crystal  case  method  remark  reaction energy (each species adsorbed separately) [eV]
CH3CH2OH* decomposition to CH3CH2O* and H* on the (111) face of rhodium carrying 1.9 acetylacetonate groups per square nanometer  1.57 nm² cell, acac: acetylacetonate  optB88-vdW//rev-vdW-DF2  not checked against measurements  0.19
COOH(a) → CO(a) + OH(a) on the iridium (100) surface  -  RPBE//rev-vdW-DF2  not checked against measurements  -0.71